We ran hybrid DFT (HSE06) on Li_Ga in LaScGa2 (P4/mmm) (25% Li-doped) and found that its near-Fermi-level density of states (DOS, window half-width ≈ 0.4 eV) is 0.482 states/eV per atom. When Pd_Cu (next to 5 Al, 2 Cu and 3 Pt) in Pt2Cu3Al4 (P2/m) (1 out of 12) is calculated with MS-PBEl, the near-Fermi-level density of states (DOS, window half-width ≈ 0.4 eV) is 0.338 states/eV per atom. We ran DFT-PBEsol on Mo4Cr (I4/m) and found that its near-Fermi-level density of states (DOS, window half-width ≈ 0.4 eV) is 0.733 states/eV per atom. We ran DFT-PBEsol on Bi substituting for Si in Ni3Si (Pm-3m) (1 in 8) and found that its near-Fermi-level density of states (DOS, window half-width ≈ 0.4 eV) is 0.592 states/eV per atom. We ran WC on MgSnIn4S8 (R3m) and found that its near-Fermi-level density of states (DOS, window half-width ≈ 0.4 eV) is 0.187 states/eV per atom. When Sr4TaTi3O12 (Im-3m) is calculated with r2SCAN+rVV10, the near-Fermi-level density of states (DOS, window half-width ≈ 0.4 eV) is 0.171 states/eV per atom. We ran DFT-PBEsol on a neutral Sn vacancy in Pd13Sn2 (P-1) (30-atom cell) and found that its near-Fermi-level density of states (DOS, window half-width ≈ 0.4 eV) is 1.209 states/eV per atom. When Os substituting for Ru in RuSn2 (I4/mcm) (25% Os) is calculated with MS-PBEl, the near-Fermi-level density of states (DOS, window half-width ≈ 0.4 eV) is 0.640 states/eV per atom. We ran LAK on N substituting for C in TiV2C2 (Immm) (25% N) and found that its near-Fermi-level density of states (DOS, window half-width ≈ 0.4 eV) is 0.435 states/eV per atom. When ZrHg (P4/mmm) is calculated with DFT (r2SCAN), the near-Fermi-level density of states (DOS, window half-width ≈ 0.4 eV) is 0.909 states/eV per atom. When CuPd7Ag10 (P1) (dopants on mutually distant sites) is calculated with HISS, the near-Fermi-level density of states (DOS, window half-width ≈ 0.4 eV) is 0.207 states/eV per atom. We ran r2SCAN+SOC on S_N (site 4 of 4) in In5N4P (Cm) (1 out of 12) and found that its near-Fermi-level density of states (DOS, window half-width ≈ 0.4 eV) is 0.087 states/eV per atom.